Formula, Theory, Remark, (+1/0) level relative to the valence band maximum [eV], (+1/0) level's depth below the conduction band minimum [eV], (+1/0) charge transition level relative to the vacuum level [eV], (0/−1) level relative to the valence band maximum [eV], (0/−1) level's depth below the conduction band minimum [eV], (0/-1) charge transition level relative to the vacuum level [eV]
an adatom of K on free-standing monolayer GaS, rev-vdW-DF2, a carrier spreads over the cell; such values missed their lab check, 2.04, 0.39, -4.41, 2.46, -0.03, -3.98